Computed values

With DFT-PBE, we obtain for trigonal BaSr2Zr3O9 in P-3m1 (remark: doubtful: the cell and its end members may not have kept one structure) a ΔE_mix vs. Pm-3m BaZrO3 and Pm-3m SrZrO3 of 1.328 meV atom⁻¹.
Calculations on cubic Ba3SrZr4O12 in Im-3m with PBE0+D3(BJ) (remark: doubtful: it includes the strain energy of another functional's geometry) yield a ΔE_mix vs. Pm-3m BaZrO3 and Pm-3m SrZrO3 of 1.023 meV atom⁻¹.